Computed values

formula  symmetry  system  method  remark  result  observed
Ti2CuSb3  P-4m2, tetragonal  -  r2SCAN, with faces that PET-OMat relaxed and DFT didn't  -  formation energy of a 5 nm nanoparticle (slabs relaxed with an MLIP only) -0.220 eV/atom  -
BaMo3B3  Pm-3n  -  r²SCAN  -  net magnetization 0.3 Bohr magnetons per atom  -
Zn knocked out of GaN at −2% strain  -  -  VASP (LDA)  -  critical electron energy for knock-on displacement 376 keV; energy stored in the Frenkel pair 8.75 eV; barrier for return to the original site 0.930 eV; defect-pair relaxation volume V_rel 11.2 Å3  -
CaNd2SnC  P4/mmm  (100) surface  RPBE  on the CaNdC side of (100), nearest to C  RPBE dissociative adsorption energy of N2 (adjacent fragments) -2.21 eV  -
Ga4AlAs5  Cmc21, orthorhombic  -  DD-RSH-CAM with spin-orbit coupling  -  calculated bandgap 1.7 eV  Al0.2Ga0.8As (alloy, F-43m): band gap 1.7 eV (film, host layers of quantum well solar cell)
neodymium dititanate  Fd-3m, cubic  -  r²SCAN  -  bulk modulus B_0 198 GPa  -
ZnTe, doped with 10^18.3 cm⁻³ Li, grown at 1000 °C with anion share 0.95  -  -  HSE (33% exact exchange) defect energies with mass action  in holes, at the solubility limit  log10 doping limit (cm⁻³) 19.64  -
HfN/HfO2(2.1 nm)/SiO2(0.5 nm) MOS structure whose oxygen and contact planes respectively contain 3 N and 4 Mo  -  -  PBEsol rigid separation  -  interfacial work of separation 7.29 J/m²  -